According to r2SCAN, CuInF4 [P-43m] (at 4 GPa) has a cell volume per atom of 15.7 Å3/atom.
According to r2SCAN, FeNi₇ [P6̄m2] has a cell volume per atom of 10.7 Å3/atom.
At the r2SCAN level, Sc₃Se₂S [Immm] shows a cell volume per atom of 19.6 Å3/atom.
At the SevenNet-l3i5 (machine-learned potential) level, Nb₂V₃Pt [Cmmm] shows a cell volume per atom of 15.5 Å3/atom.
At the PET-OMat-S+D3(BJ) (machine-learned potential) level, MgAl2SnO6 [P-3m1] (at 3 GPa) shows a cell volume per atom of 10.9 Å3/atom.
According to EAM (force field), FePt4Ni4 [I4/mmm] (-0.8% uniaxial strain along [100]) has a cell volume per atom of 12.4 Å3/atom.
At the PBEsol level, Y₃ScGa₂Se₆ [Cm] shows a cell volume per atom of 23.1 Å3/atom.
At the MACE-MPA-0+D3(BJ) (machine-learned potential) level, Th₂NAsO [P2/m] shows a cell volume per atom of 19.5 Å3/atom.
At the r2SCAN+D3(BJ) level, SnZr₂Se₃Te₂S [Cm] shows a cell volume per atom of 27.9 Å3/atom.
According to PBEsol, Cs₂SiS₃ [C2/m] has a cell volume per atom of 32.4 Å3/atom.
At the HSE06 level, CsKCu₂C₄ [P4/mmm] shows a cell volume per atom of 26.6 Å3/atom.
At the r2SCAN level, Zr4Pt4SiGe3 [Pm] shows a cell volume per atom of 16.9 Å3/atom.